Calculated properties

[DFT (r2SCAN)] triclinic As2 Mg2 O7 (P-1): effective mass of electrons = 0.43 mₑ
[Hartree-Fock] Ag3AsS4 (Pmn21), at 2 GPa: calculated energy band gap = 8.56 eV
[HSE06+D3(BJ)] trigonal Pt2 S3 Se3 Zr1 (P3m1) (remark: doubtful: it includes the strain energy of another functional's geometry): formation enthalpy = -0.82 eV per atom
[SOGGA] monoclinic tin selenide (SnSe) (P2_1/m), -3% strain applied along the [100] axis (remark: doubtful: the gap is so narrow that the bands may be inverted): harmonic mean of the directional hole effective masses = 0.069 mₑ; vs observed: unstrained SnSe (orthorhombic, Pnma): hole mass 0.15 m_e (density-of-states)
[SevenNet-l3i5 (machine-learned potential)] orthorhombic mercury cadmium oxide (Hg2CdO3) (Cmc2_1) (remark: without LO-TO splitting): highest phonon wavenumber at q = 0 (without LO–TO splitting) = 457 cm-1
[hybrid DFT (HSE06)] trigonal Ga3 O14 Sb1 Si2 Sr3 (P321), same cell size and shape as Ba3Ga3Si2SbO14: onset of the high-absorption region (α ≥ 10/μm) = 5.790 eV, reflectivity at 589 nm = 6.883 %, n at 589 nm = 1.711, extinction coefficient at 589 nm = 0.000, n at 193 nm = 1.902, extinction coefficient at 193 nm = 0.241
[DFT (PBEsol)] hexagonal mercury zinc telluride (HgZnTe2) (P6_3mc): second-order elastic constant C44 = 15.27 GPa, νH = 0.331, longitudinal wave velocity of the polycrystalline aggregate = 3.109 km/s, isotropic aggregate VS = 1.561 km/s, Debye characteristic temperature from elastic data = 165.6 K
[DFT (r2SCAN)] wurtzite ZnSe (P63mc), -2.25% uniaxial strain along [1-100]: harmonic mean of the directional hole effective masses = 0.346 mₑ, elastic strain energy = 2.905 meV per atom, uniaxial tensile stress (negative in compression) = -1.798 GPa; vs observed: unstrained ZnSe (F-43m): hole mass 0.6 m_e (density-of-states)
[SCAN+rVV10] tetragonal As2 Na2 O1 Sc2 (I4/mmm): density of electronic states g(E) within roughly 0.2 eV on either side of the Fermi level = 0.068 states/eV per atom
[mBJ] trigonal Hf1 Mn1 O9 Sr3 Ti1 (P3m1) (remark: doubtful): effective mass of electrons = 1.07 mₑ
[PET-OMat-S (machine-learned potential)] orthorhombic cadmium titanium nitride (CdTiN2) (Pna2_1): bulk modulus K = 133 GPa
[DFT (PBEsol)] tetragonal Zr2CdAl intermetallic (P4/mmm): bulk modulus K = 102 GPa